Computed values

rVV10 gives a neutral Zr vacancy in ZrSnPtS6 in Cm (36-atom cell) a total magnetization of the cell of 0.000 μ_B and a largest on-site spin moment of 0.428 μ_B.
TASK gives P_O (site 1 of 3) in magnesium zinc oxide Mg5ZnO6 in P-4m2, #115 (site fraction 1/12) a total magnetization of the cell of 0.998 μ_B and a largest on-site spin moment of 0.365 μ_B.
r2SCAN predicts that Co_Si in magnesium orthosilicate in Cmc2_1, #36 (site fraction 1/10) (remark: doubtful: the cell isn't fully relaxed) has a total magnetization of the cell of 1 μ_B and a largest on-site spin moment of 0.849 μ_B.
r2SCAN gives Ga substituting for C (site 1 of 2) in K3ReC4N4O2 in P-1 (1 in 8) a total magnetization of the cell of 1 μ_B and a largest on-site spin moment of 0.657 μ_B.
LDA gives P_Ga (q = 0) (site 4 of 4) in ordered In0.25Ga0.75P0.875As0.125 in Cm, #8 (periodic cell with 32 atoms) a total magnetization of the cell of 0.001 μ_B and a largest on-site spin moment of 0.000 μ_B.
r2SCAN gives Bi_Se (site 2 of 2) in Pb3SSeTe in P3m1, #156 (site fraction 1/6) (remark: doubtful) a total magnetization of the cell of 0.250 μ_B and a largest on-site spin moment of 0.074 μ_B.
rSCAN predicts that C substituting for N in CaSnN2 in I-42d (1 in 16) has a total magnetization of the cell of 1 μ_B and a largest on-site spin moment of 0.368 μ_B.
r²SCAN+D3(BJ) predicts that V_At (q = 0) (site 2 of 4) in CdAt3 in C2, #5 (periodic cell with 32 atoms) has a total magnetization of the cell of 0.996 μ_B and a largest on-site spin moment of 0.169 μ_B.
r²SCAN+rVV10 gives La_Sr in strontium zirconium manganese oxide Sr2ZrMnO6 in Fm-3m, #225 (site fraction 1/8) (remark: not the ground state; doubtful: the moment doesn't fit the electron count, so bands are partly filled on this k-mesh) a total magnetization of the cell of 12.25 μ_B and a largest on-site spin moment of 2.679 μ_B.
LDA gives As substituting for Se (site 2 of 3) in V2Sn2S5Se3 in Pm (1 in 6) a total magnetization of the cell of 3.958 μ_B and a largest on-site spin moment of 1.382 μ_B.
HSE06 gives Co_Ni in manganese nickel gold nitride Mn4NiAuN2 in P-6m2, #187 (site fraction 1/4) a total magnetization of the cell of 63.02 μ_B and a largest on-site spin moment of 3.644 μ_B.
PBEsol predicts that As_Mg (q = 0) (site 1 of 3) in cesium magnesium cadmium arsenide CsMg3CdAs3 in Pmm2, #25 (periodic cell with 32 atoms) (remark: doubtful: the moment doesn't fit the electron count, so bands are partly filled on this k-mesh) has a total magnetization of the cell of 0.756 μ_B and a largest on-site spin moment of 0.176 μ_B.
AM05 gives V_O (q = 0) (next to 2 Hf and 1 Nb) in titanium hafnium niobium oxide TiHf2NbO8 in Cmmm, #65 (periodic cell with 24 atoms) a total magnetization of the cell of 2 μ_B.
r2SCAN gives In_i (q = 0) in Al4In2P5Sb in P3m1, #156 (periodic cell with 36 atoms) (remark: doubtful) a total magnetization of the cell of 0.321 μ_B and a largest on-site spin moment of 0.007 μ_B.
PBEsol predicts that Re_Ti in ilmenite nickel(II) titanate in R-3, #148 (site fraction 1/8) (remark: not the ground state; doubtful) has a total magnetization of the cell of 13 μ_B and a largest on-site spin moment of 1.478 μ_B.
r²SCAN+rVV10 gives Pd substituting for Ni in Ni2SiO4 in Fd-3m (1 in 8) (remark: doubtful) a total magnetization of the cell of 16 μ_B.
r²SCAN+D3(BJ) gives P substituting for S (site 1 of 2) in Ga8TeSe5S2 in P1 (1 in 4) (remark: doubtful: the moment doesn't fit the electron count, so bands are partly filled on this k-mesh) a total magnetization of the cell of 0.556 μ_B and a largest on-site spin moment of 0.085 μ_B.
r2SCAN gives Se_F (2-fold site) in barium yttrium fluoride BaYF5 in C2/c, #15 (site fraction 1/20) a total magnetization of the cell of 1 μ_B and a largest on-site spin moment of 0.715 μ_B.
PBEsol predicts that Sn substituting for P (site 2 of 2) in BaCoP2O7 in P-1 (1 in 8) has a total magnetization of the cell of 13 μ_B and a largest on-site spin moment of 2.595 μ_B.
OFR2 gives a neutral As vacancy (site 2 of 3) in GaAlBAs3 in Cm (36-atom cell) a total magnetization of the cell of 1 μ_B and a largest on-site spin moment of 0.190 μ_B.
r2SCAN predicts that As substituting for S (next to 1 Ca and 5 Sr) in Sr3CaS4 in Cmmm (1 in 16) has a total magnetization of the cell of 1 μ_B and a largest on-site spin moment of 0.582 μ_B.
Hartree-Fock predicts that Ge substituting for Ga (site 2 of 8) in Ga8Se5S3 in P3m1 (1 in 24) (remark: doubtful) has a total magnetization of the cell of 1 μ_B.
LDA predicts that Mo_Se in trigonal selenium in P3_121, #152 (3.7% Mo-doped) (remark: doubtful: the moment doesn't fit the electron count, so bands are partly filled on this k-mesh) has a total magnetization of the cell of 1 μ_B and a largest on-site spin moment of 0.834 μ_B.
OFR2 predicts that TiAu2 intermetallic in I4/mmm, #139 has a total magnetization of the cell of 4.36 μ_B and a largest on-site spin moment of 0.392 μ_B.
HSE06 predicts that V_Se (q = 0) (next to 1 Hf and 2 Zr) in a sheet of ZrHf2S4Se2 (periodic cell with 27 atoms) (remark: doubtful) has a total magnetization of the cell of 2 μ_B.
r²SCAN+rVV10 predicts that P_Ge (q = 0) in PbGeP2O8 in C2/c, #15 (periodic cell with 48 atoms) has a total magnetization of the cell of 1 μ_B and a largest on-site spin moment of 0.293 μ_B.
r2SCAN predicts that As_S in MnAg2GeS4 in I-4, #82 (site fraction 1/16) has a total magnetization of the cell of 1 μ_B and a largest on-site spin moment of 4.300 μ_B.
B1WC gives Sn_Sb in Sr3SbBr3 in Pm-3m, #221 (site fraction 1/4) (remark: doubtful) a total magnetization of the cell of 0.250 μ_B and a largest on-site spin moment of 0.072 μ_B.
GAM gives N substituting for O (site 4 of 4) in GdBiO3 in Cm (16.7% N) a total magnetization of the cell of 15 μ_B and a largest on-site spin moment of 6.744 μ_B.
r2SCAN predicts that Fe_Pt in CsHPtF6 in C2, #5 (site fraction 1/4) has a total magnetization of the cell of 4 μ_B and a largest on-site spin moment of 3.178 μ_B.
HSE06 predicts that Fe_Mn in MnPt7 intermetallic in I4/mmm, #139 (site fraction 1/4) (remark: doubtful) has a total magnetization of the cell of 9.018 μ_B.
LDA predicts that V_O (q = 0) (site 4 of 4) in CuMn2As2O8 in P-1, #2 (periodic cell with 26 atoms) (remark: doubtful: the cells may be in different spin or electronic states, so their differences needn't come from the stated change) has a total magnetization of the cell of 18 μ_B.